formula  symmetry  case  theory  result
Cd5 Hg3 S7 Se1  P3m1, trigonal  on the lattice of Hg3Zn5S7Se  DFT (r2SCAN)  average nearest-neighbor distance 2.425 angstrom; average distance from the Cd site to its 4 nearest neighbors 2.432 angstrom
Tl3AsSe3  R3m  +2.25% uniaxial strain along [1-100], other dimensions held  DFT (PBEsol)  average nearest-neighbor distance 2.703 angstrom; minimum first-shell distance around Se 2.415 angstrom; maximum first-shell bond length around selenium 2.422 angstrom
Co2 Pd1 Pt1  P4/mmm, tetragonal  +1% uniaxial strain along [001], other dimensions held  DFT (PBEsol)  average nearest-neighbor distance 2.625 angstrom; minimum first-shell distance around Co 2.622 angstrom; maximum first-shell bond length around cobalt 2.645 angstrom
FeCo3Zn4  P4/mmm  +3% biaxial strain in the (001) plane, other dimensions held  DFT (r2SCAN)  average nearest-neighbor distance 2.606 angstrom; minimum first-shell distance around Zn 2.591 angstrom; maximum first-shell bond length around zinc 2.693 angstrom
TaRuCo2  P4/mmm  +2.4% uniaxial strain along [100], other dimensions held  DFT (r2SCAN)  average nearest-neighbor distance 2.619 angstrom; minimum first-shell distance around Co 2.619 angstrom; maximum first-shell bond length around cobalt 2.653 angstrom
Co2 Pt3  C2/m, monoclinic  on the lattice of Co2Ni3  DFT (PBEsol)  average nearest-neighbor distance 2.408 angstrom; average distance from the Pt site to its 12 nearest neighbors 2.455 angstrom
Ce1 V2  P6/mmm, hexagonal  on the lattice of LuV2  DFT (PBEsol)  average nearest-neighbor distance 2.711 angstrom; average distance from the Ce site to its 14 nearest neighbors 2.977 angstrom
Er1 O2 Pt1  R-3m, rhombohedral  on the lattice of ErNiO2  DFT (PBEsol)  average nearest-neighbor distance 1.990 angstrom; average distance from the Pt site to its 2 nearest neighbors 1.925 angstrom
ordered Ta1.5Nb0.5O3  P-1, triclinic  +2.4% uniaxial strain along [100], other dimensions held  DFT (r2SCAN)  average nearest-neighbor distance 2.031 angstrom; minimum first-shell distance around Nb 2.117 angstrom; maximum first-shell bond length around niobium 2.311 angstrom
Al1 Ge1 Ta1  Cmcm, orthorhombic  on the lattice of HfAlGe  DFT (r2SCAN)  average nearest-neighbor distance 2.729 angstrom; average distance from the Ta site to its 12 nearest neighbors 2.973 angstrom
Ba2 O9 Sr1 Zr3  Pm, monoclinic  on the lattice of Ba2SrTi3O9  DFT (PBEsol)  average nearest-neighbor distance 2.113 angstrom; average distance from the Zr site to its 6 nearest neighbors 1.983 angstrom
Mo4 Nb2 W1  Fmm2, orthorhombic  +3.6% uniaxial strain along [010], other dimensions held  DFT (r2SCAN)  average nearest-neighbor distance 2.745 angstrom; minimum first-shell distance around W 2.717 angstrom; maximum first-shell bond length around tungsten 3.297 angstrom
Br6 Cs2 K1 Y1  Fm-3m, cubic  +3.6% biaxial strain in the (001) plane, other dimensions held  hybrid DFT (HSE06)  average nearest-neighbor distance 3.130 angstrom; minimum first-shell distance around K 3.155 angstrom; maximum first-shell bond length around potassium 3.330 angstrom
Pd5Cu3  P4/mmm  +1.5% shear strain between [100] and [001]  DFT (r2SCAN)  average nearest-neighbor distance 2.601 angstrom; minimum first-shell distance around Pd 2.600 angstrom; maximum first-shell bond length around palladium 2.812 angstrom
B3 In3 N4 P2  P3m1, trigonal  on the lattice of Ga3B3N4P2  r²SCAN+rVV10  average nearest-neighbor distance 1.753 angstrom; average first-shell bond length around the In site 2.043 angstrom
In2 Se3 Ti1  P21/m, monoclinic  on the lattice of In2ZrSe3  r²SCAN+rVV10  average nearest-neighbor distance 2.694 angstrom; average distance from the Ti site to its 6 nearest neighbors 2.616 angstrom